Simulation summary

Crystal & System & Theory & Remark & E$_{TS}$(covered) − E$_{TS}$(clean), both relative to the gas phase [eV] \\
\hline
the reaction RuOF4* → RuF4* + O* on Ru(0001) precovered with 23.6 B per nm² & 1.02 nm² cell & RPBE//rev-vdW-DF2 & the layer has a lower arrangement that the search missed; the surface itself rearranges; the layer rearranges into a higher form than its reference, and a lower one may exist; the search may have missed a lower arrangement of the layer; it binds differently on the clean surface; further bonds break past the saddle & -0.67 \\
AlH$_{3}$(N(CH$_{3}$)$_{3}$)* dissociation to AlH$_{3}$* and N(CH$_{3}$)$_{3}$* on a molybdenum (110) surface precovered with 5.3 Br nm⁻² & lateral cell area: 1.12 nm² & optB88-vdW//rev-vdW-DF2 & the same calculation in rev-vdW-DF2 missed its lab check on clean surfaces' barriers; the layer rearranges into a higher form than its reference, and a lower one may exist; the clean surface was searched harder than the layer; only an estimate, as no saddle converged & 1.03 \\